DFT results

* cubic AlRuMnTa (F4̄3m, #216), -1% biaxial strain in the (001) plane: PET-OMat-S (machine-learned potential) energy difference ΔE with respect to the unstrained lattice 2.777 meV atom⁻¹, direction-averaged in-plane stress σip (positive for tension) -3.085 GPa
* rhombohedral SnPbSTe (R3m, #160), -1.5% biaxial strain in the (0001) plane: DFT (PBEsol) energy difference ΔE with respect to the unstrained lattice 2.978 meV atom⁻¹, direction-averaged in-plane stress σip (positive for tension) -1.141 GPa
* cubic Cu₂S (Pn3̄m, #224), +3% biaxial strain in the (001) plane: r2SCAN meta-GGA energy difference ΔE with respect to the unstrained lattice 1.379 meV atom⁻¹, direction-averaged in-plane stress σip (positive for tension) 0.413 GPa
* tetragonal ZrO₂, -0.5% biaxial strain in the (001) plane: rev-vdW-DF2 (remark: doubtful: the cell isn't fully relaxed) energy difference ΔE with respect to the unstrained lattice 1.067 meV atom⁻¹, direction-averaged in-plane stress σip (positive for tension) -2.855 GPa
* cubic ordered Ba₀.₇₅Sr₀.₂₅Te (Pm3̄m, #221), -2% uniaxial strain along [110]: MACE-MPA-0 (machine-learned potential) energy difference ΔE with respect to the unstrained lattice 2.181 meV atom⁻¹, stress along the uniaxial loading direction (positive for tension) -0.811 GPa
* tetragonal ordered Hf₀.₅Zr₀.₅O₂ (I4₁/a, #88), +3% biaxial strain in the (001) plane: DFT (PBE) energy difference ΔE with respect to the unstrained lattice 31.91 meV atom⁻¹, direction-averaged in-plane stress σip (positive for tension) 14.33 GPa
* orthorhombic Ti₃SrBa₂O₉ (Amm2, #38), -2.25% uniaxial strain along [100]: rigid-ion Morse (force field) (remark: doubtful) energy difference ΔE with respect to the unstrained lattice 3.050 meV atom⁻¹, stress along the uniaxial loading direction (positive for tension) -3.534 GPa
* wurtzite Si₀.₅Ge₀.₅ (P6₃mc, #186), +4.5% biaxial strain in the (0001) plane: PET-OMAD-S (machine-learned potential) energy difference ΔE with respect to the unstrained lattice 42.86 meV atom⁻¹, direction-averaged in-plane stress σip (positive for tension) 6.642 GPa
* Sr3SnTi2O9 (Cmmm), +2.4% biaxial strain in the (001) plane: rigid-ion Morse (force field) energy difference ΔE with respect to the unstrained lattice 11.96 meV atom⁻¹, direction-averaged in-plane stress σip (positive for tension) 6.098 GPa
* monoclinic In₃Cu₄ScO₈ (C2/m, #12), -1.6% biaxial strain in the (001) plane: MACE-MPA-0 (machine-learned potential) energy difference ΔE with respect to the unstrained lattice 4.447 meV atom⁻¹, direction-averaged in-plane stress σip (positive for tension) -3.170 GPa
* monoclinic ordered AlAs₀.₈₇₅Sb₀.₁₂₅ (Pm, #6), +2% biaxial strain in the (001) plane: PET-OMat-S (machine-learned potential) energy difference ΔE with respect to the unstrained lattice 7.144 meV atom⁻¹, direction-averaged in-plane stress σip (positive for tension) 2.288 GPa
* monoclinic NiCo₂RuSi₈ (Cm, #8), +1% uniaxial strain along [001]: PET-OMat-S (machine-learned potential) energy difference ΔE with respect to the unstrained lattice -4.654 meV atom⁻¹, stress along the uniaxial loading direction (positive for tension) -2.404 GPa
* t-HfO₂, +1.5% biaxial strain in the (001) plane: PET-MAD-S 1.6 (machine-learned potential) energy difference ΔE with respect to the unstrained lattice 9.268 meV atom⁻¹, direction-averaged in-plane stress σip (positive for tension) 8.739 GPa
* tetragonal MoTiSr₂O₆ (I4/m, #87), -3% uniaxial strain along [100]: CHGNet 0.3.0 (machine-learned potential) energy difference ΔE with respect to the unstrained lattice 3.796 meV atom⁻¹, stress along the uniaxial loading direction (positive for tension) -3.465 GPa
* orthorhombic Al₇N₂P₃As₂ (Imm2, #44), +3% uniaxial strain along [001], other dimensions held: DFT (PBEsol) energy difference ΔE with respect to the unstrained lattice 5.698 meV atom⁻¹, stress along the uniaxial loading direction (positive for tension) 3.518 GPa
* tetragonal TaP (I4₁md, #109), -1.5% uniaxial strain along [100]: r2SCAN meta-GGA energy difference ΔE with respect to the unstrained lattice 3.055 meV atom⁻¹, stress along the uniaxial loading direction (positive for tension) -4.325 GPa
* orthorhombic NbTaO₅ (Pmn2₁, #31), +1.5% biaxial strain in the (010) plane, other dimensions held: DFT (PBEsol) energy difference ΔE with respect to the unstrained lattice 9.204 meV atom⁻¹, direction-averaged in-plane stress σip (positive for tension) 7.299 GPa
* tetragonal GaCu₂Ag (P4/mmm, #123), +3% biaxial strain in the (001) plane, other dimensions held: MACE-MPA-0 (machine-learned potential) (remark: doubtful: it relaxed to a cell whose proportions differ from the given one's by over 8%) energy difference ΔE with respect to the unstrained lattice 14.85 meV atom⁻¹, direction-averaged in-plane stress σip (positive for tension) 5.095 GPa
* cubic MgLiAs (F4̄3m, #216), +0.75% uniaxial strain along [001]: SevenNet-l3i5 (machine-learned potential) energy difference ΔE with respect to the unstrained lattice 0.235 meV atom⁻¹, stress along the uniaxial loading direction (positive for tension) 0.504 GPa
* tetragonal SnS₂ (I4/m, #87), +0.75% uniaxial strain along [001]: DFT-LDA energy difference ΔE with respect to the unstrained lattice 0.377 meV atom⁻¹, stress along the uniaxial loading direction (positive for tension) 0.610 GPa
* orthorhombic IrTiO₄ (Cmmm, #65), +1.8% shear strain between [010] and [100]: MACE-MPA-0 (machine-learned potential) energy difference ΔE with respect to the unstrained lattice 0.336 meV atom⁻¹, shearing stress 0.532 GPa
* In2AlAs3 (I-4m2), -3% uniaxial strain along [110], other dimensions held: MACE-MPA-0 (machine-learned potential) energy difference ΔE with respect to the unstrained lattice 6.017 meV atom⁻¹, stress along the uniaxial loading direction (positive for tension) -2.346 GPa
* Hf2NbVN4 (C2/m), +1.6% uniaxial strain along [010], other dimensions held: SevenNet-l3i5 (machine-learned potential) energy difference ΔE with respect to the unstrained lattice 3.207 meV atom⁻¹, stress along the uniaxial loading direction (positive for tension) 5.896 GPa
* monoclinic W₃NbCN₃ (Cm, #8), +3% biaxial strain in the (001) plane: MACE-MPA-0 (machine-learned potential) energy difference ΔE with respect to the unstrained lattice 36.35 meV atom⁻¹, direction-averaged in-plane stress σip (positive for tension) 17.96 GPa